TiSi2 in Cmcm, Pt on Si's site, the 4c Si site whose nearest neighbor is Si at 2.38 Å
functional: DFT (r2SCAN)
remark: not checked against measurements
ΔE_f relative to the most stable Pt site (Ti-rich limit set by E_f = 0 for a native defect): 0.70 eV
ΔE_f relative to the most stable Pt site (Si-rich limit set by E_f = 0 for a native defect): 0.70 eV
E_f − E_f,min for Pt sites at mid-range chemical potentials: 0.70 eV

orthorhombic nickel monosilicide in Pnma, substitutional Pt on the Ni site (PtNi)
functional: DFT (PBEsol)
remark: not checked against measurements
ΔE_f relative to the most stable Pt site (Ni-rich limit set by E_f = 0 for a native defect): 0.00 eV
ΔE_f relative to the most stable Pt site (Si-rich limit set by E_f = 0 for a native defect): 0.00 eV
E_f − E_f,min for Pt sites at mid-range chemical potentials: 0.00 eV